Task: estimate the HSE06 result for an Ag atom occupying a Si lattice site in 4H-SiC (4H polytype, charge 0, spin 3/2, on the hexagonal site of Si, about C3v symmetry, nucleus: Si with 4 C at 1.88 to 1.89 Å, 6.18 Å from the atom with the most spin, mean of 3 alike) (remark: the isotropic part lacks core polarization).
Answer: isotropic hyperfine constant a(²⁹Si) -0.83 MHz and silicon-29 dipolar hyperfine coupling constant (A∥ − A_iso)/2 -0.30 MHz

Q: What does DD-PBE0 on HSE06 geometries give for Ge on Si's site next to Te on Si's site in diamond cubic Si in Fd-3m (charge +1, spin 1/2, about C3v symmetry, nucleus: Si with 4 Si at 2.35 to 2.36 Å, 3.61 Å from the atom with the most spin, mean of 3 alike) (remark: probably depends on the cell's size; sensitive to the k-mesh; the isotropic part lacks core polarization)?
A: The isotropic hyperfine constant a(²⁹Si) is -5.13 MHz and the silicon-29 dipolar hyperfine coupling constant (A∥ − A_iso)/2 is 0.21 MHz.